Simulation summary

r2SCAN+rVV10 predicts that HfO₂ + 12.5 at.% Ce (cation basis), orthorhombic Pbca, antipolar (clamped to the polar phase's (001) plane at -2% biaxial strain, in its own lowest orientation, one quasi-random Hf28Ce4O64 cell) has a mean net Bader charge of Ce of 2.41 e, a mean net Bader charge of Hf of 2.73 e and a mean net Bader charge of O of -1.34 e.